Calculated properties

| crystal | system | theory | remark | result |
|---|---|---|---|---|
| amorphous In-Ga-Zn oxide (In:Ga:Zn = 2:1:1) | O atom (bonded to 1 In, 1 Ga and 1 Zn; 2.97 Å from the defect) at an O vacancy with one H 2.6 Å away (charge -1; as H on metal; the missing O was bonded to 2 In and 2 Zn; the metals nearest to the vacant site are Zn at 1.6 Å, In at 1.9 Å, In at 2.1 Å, Zn at 2.5 Å and Zn at 3.5 Å) | LAK on r2SCAN geometries | such values missed their lab check; a learned potential made the glass; metals trap two of the electrons, and in HSE06 such forms are almost never as stable as charge +1 | ¹⁷O QCC (C_Q) 4.98 MHz |
| acetic acid adsorbed on fluorinated rutile GeO2(110), with 5.6 terminal F and 5.6 bridging F per nm² | 0.93 intact molecules per nm² | r2SCAN+rVV10 | not checked against measurements; depends on the slab's thickness; at best metastable, as a reacted form is lower in r2SCAN+rVV10 | binding energy to the surface (negative if bound) -0.50 eV |
| perovskite SrZrO₃ supercell of 8 formula units with 1 Zr replaced by Al and another 1 by Ta | lowest-energy ordering found, zero-stress cell, space group P1̄, pseudocubic lattice parameters a ≤ b ≤ c, single domain at 0 K under fixed strain | r2SCAN+rVV10 with PBEsol's Born charges and ε∞ | not checked against measurements | effective k value along c over ±1 MV/cm 47.5; induced dipole moment per unit volume along c in a 1 MV/cm field 4.12 μC/cm2; Wst (1 MV/cm, E ∥ c) 2.03 J/cm³ |
| *SiHCl → *SiCl + *H over Rh(100) | - | RPBE//rev-vdW-DF2 | not checked against measurements | ΔEr (each adsorbed species calculated separately) -1.44 eV |